Within r²SCAN on HSE06 geometries, the H_i–W_Hf complex in monoclinic HfO2 in #14 (charge -1, spin 1, about C1 symmetry, nucleus: W with 1 H at 1.64 Å and 7 O at 2.01 to 2.67 Å, part of the defect and with the most spin) is found to have a spin density integrated over the atom's Voronoi cell of 1.427 electrons.